Calculated properties

3C-silicon carbide in F4̄3m, Na_{Si}, neutral charge state, spin magnetic moment 3 μ_B / PBEsol (partly with r2SCAN force constants) + T-matrix (remark: not checked against measurements; leaves out scattering by the defect's spin or reorientation; the change in the bonds probably reaches beyond the atoms calculated; from a small supercell, whose images affect the defect strongly) / lowest phonon resonance frequency (sharp or broad resonance) in the scattering phase shifts 5.1 THz
beta-silicon nitride in P6₃/m, Sn_{Si}, neutral charge state / r2SCAN + T-matrix (remark: not checked against measurements; this method makes the pure crystal's conductivity far too high) / lowest phonon resonance frequency (sharp or broad resonance) in the scattering phase shifts 4.0 THz